Calculated properties

MgVGaO4 (space group Imma), neutral O interstitial, 28-atom cell
functional: DFT-HSE06
total magnetization of the cell: 6 Bohr magnetons
maximum site-projected spin moment: 1.659 Bohr magnetons

monoclinic Sn3Ge5Si4 (space group #6)
functional: DFT-HSE06
formation enthalpy: 0.09 eV per atom

SrRuIrGa2 (space group I-4m2), (100) surface, 12.7 Å film
functional: PET-OMat-S (machine-learned potential)
E_surf: 1.27 J/m^2

tetragonal AgK4Cl5 (space group #79), (100) slab, 19.1 Å thick
functional: r2SCAN+D4
VBM depth below vacuum: 5.46 eV

cubic Ni7SiAl8 (space group #227), dopants far apart
functional: LDA (VWN)
DOS near E_F (about ±0.4 eV): 0.337 states/eV per atom

orthorhombic Cu2RbBr3 (space group #63), selenium dopant on a bromine site (4-fold site), 1 of 12 replaced
functional: r2SCAN+D3(BJ)
ΔE_sub: 0.70 eV

Al2Cr, (001)-oriented film, thickness ~12 Å, Ga replacing the outermost Al atoms
functional: DFT-r2SCAN
DOS near E_F (about ±0.2 eV): 0.435 states/eV per atom
spin polarisation near the Fermi level: -5.08 %
maximum site-projected spin moment: 3.616 Bohr magnetons

ZrRb2Br6, (111)-oriented film, ~12 Å thick, indexed on the ordered crystal's axes, outermost Rb replaced by Cs
functional: vdW-DF3-opt1
VBM depth below vacuum: 6.28 eV

triclinic NbBiO4, beryllium dopant on a bismuth site (6-fold site), 1 of 4 replaced
functional: DFT (LDA)
remark: doubtful: it includes the strain energy of another functional's geometry
ΔE_sub: -0.24 eV

ZrNb2Mo2 (space group Cmcm), (001) surface, 9.3 Å film
functional: r2SCAN+rVV10
DOS near E_F (about ±0.2 eV): 1.124 states/eV per atom

trigonal Ge3Bi11SeTe21 (space group #157)
functional: DFT-r2SCAN
maximum site-projected spin moment: 0.179 Bohr magnetons

LaIrRhO6 (space group P312)
functional: optB88-vdW
remark: not the ground state
net magnetization: 0.24 μ_B/atom